| crystal | symmetry | method | result |
|---|---|---|---|
| La3Al11 | Immm | r2SCAN with the coupling to phonons | γ (r2SCAN, with SOC correction if any) 10.86 mJ/(mol K²) |
| SnTl<sub>2</sub>O<sub>3</sub> | Pnma | r2SCAN | calculated energy band gap 1.47 eV |